DFT results

1. amorphous Si3N4 with 4.3 NH2 and 4.3 NH per nm², N atom (in C6H18HfN3; bonded to 2 C and Hf, and to Si of the surface) of the adsorbed product of the step N-H* + Hf(NMe2)4 → N-Hf(NMe2)3* + HNMe2, coverage 0.86 per nm²: r2SCAN ΔSCF on r2SCAN+rVV10 geometries (remark: its lab check passed, but had no case like this; one small patch, and a learned potential made the glass; the surface is metastable, as it has a lower form; the product may have lower forms) N 1s core-electron binding energy (CEBE) from the adsorbate-free substrate's vacuum level on a scale anchored to one measured line 402.59 eV, N 1s binding energy shift relative to the substrate peak 1.57 eV, initial-state contribution to the N 1s core-level shift relative to the substrate peak 1.46 eV, N 1s core-level shift from the substrate line (final-state part only) 0.11 eV
2. amorphous ZrO2 capacitor with TiN(001) electrodes, N atom (bonded to 6 Ti at 2.11 to 2.13 Å; 4.2 Å into the electrode from the electrode's outer plane) in a stack: LAK ΔSCF on r2SCAN geometries (remark: atoms' shifts narrowly missed their lab check; one small model of the interface; the stack has a lower, rebuilt form) N 1s BE (vs. EF, calibrated to one measured line) 397.11 eV, N 1s binding energy shift relative to the average peak position in the electrode interior 0.02 eV
3. Ir(111)-(2×2) with 0.25 ML of O in fcc sites, N atom (bonded to 2 C and Si; one of 3 alike) of intact adsorbed SiH(NMe2)3, coverage 0.98 per nm²: RPBE ΔSCF on r2SCAN+rVV10 geometries (remark: its lab check passed, but had no case like this; at best metastable, as a reacted form is lower) N 1s BE (vs. EF, one-point calibration to experiment) 398.58 eV
4. bare AlN(10-10), N atom (in C6H18HfN3; bonded to 2 C and Hf) of the adsorbed product of the step Hf(NMe2)4 → Hf(NMe2)3* + NMe2*, coverage 1.08 per nm²: r2SCAN ΔSCF on r2SCAN+rVV10 geometries (remark: its lab check passed, but had no case like this; the product may have lower forms) N 1s core-electron binding energy (CEBE) from the adsorbate-free substrate's vacuum level on a scale anchored to one measured line 402.97 eV, N 1s binding energy shift relative to the substrate peak 1.86 eV, initial-state contribution to the N 1s core-level shift relative to the substrate peak 1.45 eV, N 1s core-level shift from the substrate line (final-state part only) 0.41 eV
5. amorphous HfO2 capacitor with TiN(001) electrodes, N atom (bonded to 6 Ti at 2.09 to 2.15 Å; 3.0 Å from the defect's centre; 2.1 Å into the electrode from the electrode's outer plane) at an N vacancy (4.2 Å into the electrode from the electrode's outer plane) in a stack: r2SCAN ΔSCF (remark: atoms' shifts narrowly missed their lab check; one small model of the interface; the stack has a lower, rebuilt form) N 1s BE (vs. EF, calibrated to one measured line) 397.29 eV, ΔEB(N 1s) relative to the electrode-interior average without the defect 0.17 eV
6. amorphous SiO2 with 4.1 OH per nm², N atom (in C6H16NSi; bonded to 2 C and Si; accepting an H bond from O) of the adsorbed product of the step O-H* + SiMe3(NEt2) → O-SiMe2(NEt2)* + CH4, coverage 0.69 per nm²: HSE06 ΔSCF on r2SCAN+rVV10 geometries (remark: its lab check passed, but had no case like this; one small patch, and a learned potential made the glass; the surface is metastable, as it has a lower form; the product may have lower forms) N 1s core-electron binding energy (CEBE) from the adsorbate-free substrate's vacuum level on a scale anchored to one measured line 404.15 eV
7. clean Ru(0001) surface, N atom (in C6H18N3Sn; bonded to 2 C and Sn) of reacted Sn(NMe2)4 (split into C6H18N3Sn (on Ru) and C2H6N (on Ru)), coverage 0.99 per nm²: RPBE ΔSCF on r2SCAN+rVV10 geometries (remark: its lab check passed, but had no case like this; other products may be lower; the hole is probably overscreened in this small cell; a charge-transfer final state, so the main line may lie higher) N 1s BE (vs. EF, one-point calibration to experiment) 398.02 eV
8. clean Mo(110) surface, N atom (bonded to H, C and N, and to Mo of the surface) of intact adsorbed benzotriazole, coverage 0.89 per nm²: PBEsol ΔSCF on r2SCAN+rVV10 geometries (remark: its lab check passed, but had no case like this) N 1s BE (vs. EF, one-point calibration to experiment) 400.66 eV
9. pristine (-111) facet of m-HfO2, N atom (in C9H24HfN3; bonded to 2 C and Hf, and to Hf of the surface; one of 2 alike) of the adsorbed product of the step Hf(NEtMe)4 → Hf(NEtMe)3* + NEtMe*, coverage 0.76 per nm²: HSE06 ΔSCF on r2SCAN+rVV10 geometries (remark: its lab check passed, but had no case like this; the product may have lower forms) N 1s core-electron binding energy (CEBE) from the adsorbate-free substrate's vacuum level on a scale anchored to one measured line 403.38 eV
10. amorphous Al2O3 with 7.2 OH per nm², N atom (bonded to 2 H and C, and to Al of the surface) of intact adsorbed MeNH2, coverage 0.90 per nm²: PBEsol ΔSCF on r2SCAN+rVV10 geometries (remark: one small patch, and a learned potential made the glass; the surface is metastable, as it has a lower form) N 1s core-electron binding energy (CEBE) from the adsorbate-free substrate's vacuum level on a scale anchored to one measured line 406.16 eV
11. bare C54-phase TiSi2(001), N atom (in C2H6N; bonded to 2 C, and to Si of the surface) of reacted Sn(NMe2)4 (split into C2H6NSn (on Si and Ti), 2 × C2H6N (on Ti) and C2H6N (on Si)), coverage 0.64 per nm²: RPBE ΔSCF on r2SCAN+rVV10 geometries (remark: its lab check passed, but had no case like this; the thin slab distorts; the surface is metastable, as it has a lower form; other products may be lower) N 1s BE (vs. EF, one-point calibration to experiment) 398.51 eV
12. monoclinic HfO2(001) between TaN(001) electrodes, mean line of the regular N atoms inside the electrode in a stack: LAK ΔSCF on r2SCAN geometries (remark: one small model of the interface; the stack has a lower, rebuilt form) N 1s BE (vs. EF, calibrated to one measured line) 397.64 eV
13. hydroxylated monoclinic ZrO2(-111), with 4.5 bridging OH per nm², N atom (in C12H33HfN4; bonded to 2 C and Hf; one of 2 alike) of reacted Hf(NEtMe)4 (turned into C12H33HfN4 (with H from the slab, on O and Zr)), coverage 0.75 per nm²: r2SCAN ΔSCF on r2SCAN+rVV10 geometries (remark: its lab check passed, but had no case like this; other products may be lower) N 1s core-electron binding energy (CEBE) from the adsorbate-free substrate's vacuum level on a scale anchored to one measured line 402.22 eV
14. bare W(110), N atom (bonded to 3 C, and to W of the surface; one of 2 alike) of intact adsorbed 1,3-dimethylimidazol-2-ylidene, coverage 0.88 per nm²: PBEsol ΔSCF on r2SCAN+rVV10 geometries (remark: its lab check passed, but had no case like this) N 1s BE (vs. EF, one-point calibration to experiment) 400.34 eV
15. bare TiN(100) surface, N atom (in C6H18HfN3; bonded to 2 C and Hf, and to Ti of the surface; one of 2 alike) of the adsorbed product of the step Hf(NMe2)4 → Hf(NMe2)3* + NMe2*, coverage 0.86 per nm²: PBEsol ΔSCF on r2SCAN+rVV10 geometries (remark: its lab check passed, but had no case like this; the program warned about the relaxation's electronic state; the product may have lower forms; the hole is probably overscreened in this small cell) N 1s BE (vs. EF, one-point calibration to experiment) 399.37 eV, N 1s binding energy shift relative to the substrate peak 1.94 eV
16. Si(100)-2×1 surface saturated with H–Si–Si–OH dimers, all oriented the same way within a row, N atom (in C5H9N2, which has no bond to the surface; bonded to 3 C; one of 2 alike) of reacted 1,3-dimethylimidazol-2-ylidene (turned into C5H9N2 (with H from the slab, with no bond to the surface)), coverage 0.85 per nm²: HSE06 ΔSCF on r2SCAN+rVV10 geometries (remark: other products may be lower; less sure, as electrons probably drifted into a level that the hole pulls down) N 1s core-electron binding energy (CEBE) from the adsorbate-free substrate's vacuum level on a scale anchored to one measured line 406.89 eV